First-principles data

## h-BN (space group P6$_3$/mmc), H–C complex ($\mathrm{H_{i}}$–$\mathrm{C_{N}}$), at the measured lattice, charge -1, spin 1/2, about C3v symmetry, nucleus: B with 3 N at 1.48 Å and 1 H at 1.55 Å, 1.55 Å from the atom with the most spin
HSE06 results
remark: this charge is never the stable one
nuclear quadrupole coupling constant of ¹¹B: 1.35 MHz
nuclear quadrupole coupling asymmetry η: 0.00
∫(ρ↑ − ρ↓) dV over the atom's Voronoi cell: 0.186 electrons
integrated s spin density inside the atomic PAW sphere: 0.020 electrons
p-projected spin magnetization within the atom's PAW sphere: 0.152 electrons